Computed values

Ta3Nb4N7 (space group P3m1) | GGA-PBEsol | E$_{form}$: -1.33 eV/atom
In$_4$GaAs$_4$Sb (space group I$\bar{4}$m2) | mBEEF (remark: doubtful: it includes the strain energy of another functional's geometry) | E$_{form}$: -0.28 eV/atom
VWIrRh$_5$ (space group Amm2) | HSE | E$_{form}$: -0.45 eV/atom
Y$_6$P$_5$Bi (space group C2/m) | HSE (remark: doubtful: it includes the strain energy of another functional's geometry) | E$_{form}$: -1.69 eV/atom
Cu$_2$GeSeS$_2$ (space group Cc) | SevenNet-0+D3(BJ) (machine-learned potential) | E$_{form}$: -0.32 eV/atom
Fr$_2$TaCl$_6$ (space group Fm$\bar{3}$m) | BLYP (remark: doubtful: it includes the strain energy of another functional's geometry) | E$_{form}$: -1.67 eV/atom
Hf$_2$Ti$_2$Ni$_4$Si$_3$Ge (space group Cm) | RPA@r²SCAN | E$_{form}$: -0.71 eV/atom
CuGa$_2$Te$_4$ (space group I$\bar{4}$2m) | r²SCAN+D4+SOC (remark: doubtful: it includes the strain energy of another functional's geometry) | E$_{form}$: -0.29 eV/atom
Ba2Lu2CuAgS6 (space group Amm2) | PET-MAD-S 1.6+D3(BJ) (machine-learned potential) | E$_{form}$: -2.01 eV/atom
CdAt$_2$ (space group P$\bar{3}$m1) | PET-MAD-S 1.6 (machine-learned potential) (remark: doubtful: it includes the strain energy of another functional's geometry) | E$_{form}$: -0.73 eV/atom
LaZn$_2$As$_2$ (space group P$\bar{3}$m1) | GGA-PBEsol | E$_{form}$: -0.67 eV/atom
BaCu$_2$Sb$_2$Se$_6$ (space group P$\bar{1}$) | GGA-PBEsol | E$_{form}$: -0.45 eV/atom
Ni$_5$SnSe$_2$ (space group I4/mmm) | TM (remark: doubtful: it includes the strain energy of another functional's geometry) | E$_{form}$: -0.32 eV/atom
Hf2ZrTiSe8 (space group P2) | DFT-LDA (remark: doubtful: it includes the strain energy of another functional's geometry) | E$_{form}$: -1.32 eV/atom
TaTi$_3$Cu$_6$Ga$_2$ (space group Cm) | r²SCAN | E$_{form}$: -0.08 eV/atom
Ba$_2$Au$_5$As$_3$ (space group P$\bar{4}$m2) | PET-OMat-S (machine-learned potential) | E$_{form}$: -0.48 eV/atom